Calculated properties

Crystal; Space group; System; observed; Functional; Remark; Result
Nb2Ge; Pmmn; -; -; r2SCAN meta-GGA; -; bulk modulus 182 GPa
As6Cs5F; P-6m2; -; -; r²SCAN+rVV10; -; "density 4.12 g/cm³; energy above competing phases 48 meV/atom; cohesive energy 2.86 eV/atom"
ordered Zr0.5Ti0.5O2; C2/c; -; -; r²SCAN+rVV10; -; net magnetic moment 0.0 μB per atom
HOTm; Pnma; -; -; HSE06 hybrid DFT; 4f levels left out; "calculated least direct gap 4.71 eV; calculated band gap with spin-orbit coupling 4.00 eV"
AlGaRb2Sn4; Cc; temperature: 600, bands: hse06, carriers: holes, doping: 19; -; AMSET without the carriers' screening of phonons (r²SCAN's bands fitted to HSE06's, with spin-orbit coupling); -; "mobility of holes at 600 K by AMSET along the second-best axis 93 cm²/(V s); share of polar phonons in the pure crystal's scattering of holes at 600 K 76 %; rate at which polar phonons scatter holes in the pure crystal at 600 K 20.4 per ps; conductivity with 10¹⁹ holes per cm³ at 600 K by AMSET 279 S/cm; Seebeck coefficient with 10¹⁹ holes per cm³ at 600 K by AMSET 306 μV/K; peak power factor with holes at 600 K by AMSET along the best axis 76.6 μW/(cm K²)"
rocksalt NY; Fm-3m; substitutional calcium impurity at the yttrium site; -; a hydrogen-like model (on r²SCAN's band mass); a hydrogen-like estimate; "defect's acceptor level by HSE06, above the valence-band top 0.00 eV; defect's deepest level by HSE06, from the nearer band edge 0.00 eV"
AsNaS4Zn; I-4; -; -; DD-RSH-CAM with spin-orbit coupling; -; calculated excess of the least direct gap over the band gap by DD-RSH-CAM 0.25 eV
IrRe7; Pmma; -; -; r2SCAN meta-GGA; -; "depth of absorption at 30.4 nm by TDDFT 31.9 nm; depth of absorption at 58.4 nm by TDDFT 3.9 nm; reflectance at 30.4 nm by TDDFT 0.38 %; reflectance at 58.4 nm by TDDFT 48.4 %"
CuV2O6; P-1; -; -; r²SCAN+U; -; formation energy -2.0 eV per atom
(110)-oriented Bi2Cs4Mg surface; I4/mcm; -; -; r2SCAN meta-GGA; -; work function 1.7 eV
(010)-oriented AsBaCsSe4 surface; Pnma; -; -; r²SCAN+rVV10; -; surface energy 0.4 J/m²
AlCuGaNb; Pmmm; spin-orbit: if heavy; -; phonons alone in r²SCAN, at 300 K; -; "phonon-limited resistivity at 300 K 7.95 μΩ cm; mean free path of electrons at 300 K in r2SCAN, with any correction for spin-orbit coupling 24.0 nm"
BaSe7Tl4; Pmn2_1; -; -; r²SCAN+rVV10; -; static dielectric constant 23
AsSc4Se3; P6_3/mmc; -; -; DFT (PBEsol); -; "phonon-limited resistivity at 300 K along the best direction 24.73 μΩ cm; ratio of the highest to the lowest resistivity by direction 2.53; phonon-limited resistivity at 77 K by Ziman's formula 4.21 μΩ cm; rise of the phonon-limited resistivity with temperature at 300 K 0.372 % per K; Drude lifetime of the electrons at 300 K 15.0 fs; plasma energy in PBEsol 3.24 eV"
Ba2ScIrO6; Fm-3m; -; -; r2SCAN meta-GGA; -; formation energy -2.6 eV per atom
tetragonal O3PbTi; P4mm; -; electronic permittivity = 6.25; r2SCAN meta-GGA; -; electronic permittivity by r2SCAN 5.94
(210)-oriented KSbTe2 surface; Fd-3m; -; -; r2SCAN meta-GGA; -; surface energy 0.2 J/m²
CaFNbO2; Ama2; -; -; r2SCAN meta-GGA; -; formation energy -3.2 eV per atom
CsO2Y; P6_3/mmc; -; -; r²SCAN+rVV10; -; "highest vibration at Γ, without the longitudinal shift 504 cm⁻¹; frequency of the strongest infrared line 244 cm⁻¹; share of the strongest infrared line in the strength of all 71 %; strength of the strongest infrared line 2047 km/mol per formula unit; strength per volume of all the infrared lines 39.47 km/mol per Å³"
Li2Te; P6_3/mmc; -; -; MPB, on r²SCAN with the gap of HSE06; -; shortest wavelength at which a waveguide's dispersion is anomalous 754 nm
LiMoO2; P-1; -; -; r2SCAN meta-GGA; -; "lattice thermal conductivity along a at 300 K by the Boltzmann equation in r2SCAN 4.77 W/(m K); lattice thermal conductivity along b at 300 K by the Boltzmann equation in r2SCAN 11.96 W/(m K); lattice thermal conductivity along c at 300 K by the Boltzmann equation in r2SCAN 9.82 W/(m K); free path beyond which half of the heat is carried at 300 K by the Boltzmann equation in r2SCAN 31.4 nm; mean lattice thermal conductivity with one isotope of each element at 300 K by the Boltzmann equation in r2SCAN 8.64 W/(m K); share of the heat-carrying phonons' scattering that is by four-phonon collisions at 300 K by the Boltzmann equation in r2SCAN 15.0 %"
Mg9N2Sc; R3m; -; -; r2SCAN meta-GGA; -; resistivity at 300 K 11 μΩ cm
pyrite-type MgSe2; -; temperature: 300; -; Boltzmann equation in r²SCAN; -; "mean lattice thermal conductivity in r2SCAN at 300 K 6.4 W/(m K); lattice thermal conductivity in its worst direction at 300 K by the Boltzmann equation in r2SCAN 6.36 W/(m K); ratio of the best direction's lattice thermal conductivity to the worst's at 300 K by the Boltzmann equation in r2SCAN 1.00; mean width of the phonons, as a share of their frequency, at 300 K by the Boltzmann equation in r2SCAN 1.26 %; share of the lattice thermal conductivity that is tunnelling between modes at 300 K by the Boltzmann equation in r2SCAN 2.41 %"
BiO2Sc2; I4/mmm; -; -; Meep, on r²SCAN; -; "wire-grid extinction ratio at 365 nm 23.4 dB; wire-grid transmittance at 365 nm 67 %"